Simulation summary

silicon vacancy close to the Si(001)/Al2O3 interface, 0.2 Å into the Si from interface 1, the upper (001) face of Si against Al2O3, at a site bonded to 2 O + 2 Si
functional: HSE06
remark: one site in one model; this method missed its lab check
isotropic Si-29 hyperfine coupling of the atom with the most spin (charge state -1): -471.9 MHz

an O vacancy with added H near the interface of amorphous La2O3 on amorphous SiO2, 0.5 Å into the amorphous La2O3 from interface 1
functional: HSE06
remark: one site in one model; the passivant doesn't stay bonded at the defect; this method missed its lab check
isotropic Si-29 hyperfine coupling of the atom with the most spin (charge state +2): -1183.4 MHz

V_O with added H near the a-Al2O3/a-SiO2 interface, 1.7 Å into the a-SiO2 from interface 1
functional: HSE06
remark: one site in one model; this method missed its lab check
isotropic Si-29 hyperfine coupling of the atom with the most spin (charge state 0): -483.9 MHz

V_O–2H complex near the Si4O5N2/Si(001) interface, 1.5 Å into the a-Si4O5N2 from interface 1
functional: HSE06
remark: one site in one model; its depth differs with its charge; this method missed its lab check
isotropic Si-29 hyperfine coupling of the atom with the most spin (charge state +1): -705.3 MHz

Si on C's site near the interface of nitrided SiO2 on the polar faces of 4H-SiC, 0.4 Å into the 4H-SiC from interface 2, the C face, (000-1), of 4H-SiC against nitrided SiO2, at a site bonded to 1 O + 3 Si
functional: HSE06
remark: one site in one model; a charge may be bound only by the small cell; this method missed its lab check
isotropic Si-29 hyperfine coupling of the atom with the most spin (charge state -1): -179.9 MHz

interstitial H near the interface of ZrO2/SiO2 on Si(001), 1.3 Å into the amorphous SiO2 from interface 1, the upper (001) face of Si against SiO2, bonded to 1 O at charge +1, bonded to 1 Si at charge -1
functional: HSE06
remark: one site in one model; its rebonding leaves an atom further out short of a bond; this method missed its lab check
isotropic Si-29 hyperfine coupling of the atom with the most spin (charge state 0): -225.2 MHz

O vacancy with added F near the interface of monoclinic HfO2(001) on amorphous SiO2, at a depth of 0.7 Å in monoclinic HfO2 from interface 1
functional: HSE06
remark: one site in one model; its rebonding leaves an atom further out short of a bond; this method missed its lab check
isotropic Si-29 hyperfine coupling of the atom with the most spin (charge state 0): -1244.8 MHz

N on Si's site with added H near the interface of SiO2 on Si0.75Ge0.25(001) strained to Si, 8.1 Å into the Si0.75Ge0.25 from interface 1
functional: HSE06
remark: one site in one model; this method missed its lab check
isotropic Si-29 hyperfine coupling of the atom with the most spin (charge state +1): -100.8 MHz

interstitial H near the SiO2/Si(001) interface, d = 0.6 Å from interface 1 into a-SiO2, bonding: 2 Si (q = +1), 1 Si (q = -1)
functional: HSE06
remark: one site in one model; its rebonding leaves an atom further out short of a bond; this method missed its lab check
isotropic Si-29 hyperfine coupling of the atom with the most spin (charge state 0): -257.4 MHz

Si vacancy with added H near the interface of pseudomorphic Si0.75Ge0.25 on Si(001), Si0.75Ge0.25 side of interface 1, d = 3.4 Å
functional: HSE06
remark: one site in one model; this method missed its lab check
isotropic Si-29 hyperfine coupling of the atom with the most spin (charge state 0): -276.4 MHz